Q: What does r²SCAN+rVV10 give for an isolated slab with 6 metal-atom layers built from bulk P21/c HfO$_2$ in the ($\bar{1}$11) orientation (2×1 cell, bare, doped with 2 Al for Hf and 1 O vacancy per 87 Å² cell, dopants in the outermost cation layer) (remark: not checked against measurements)?
A: The mean effective coordination number of Al is 4.75, the mean bond length of Al is 1.874 Å, the mean Bader charge of Al is 2.50 e, the shortest distance from Al to Al is 3.54 Å, the shortest distance from Al to O vacancy is 2.27 Å and the mean change in the bond vectors far from the dopants is 0.01 Å.